First-principles data

La3Al4Si2 (C2/m) by DFT-r2SCAN -> unscreened plasma energy of free electrons 3.16 eV, least unscreened plasma energy over polarisations 2.50 eV, lowest plasmon 13.39 eV, plasmonic quality −ε1/ε2 at 633 nm 0.10, sunlight absorbed by an opaque piece 47 %, daylight through a 10 nm film 31 %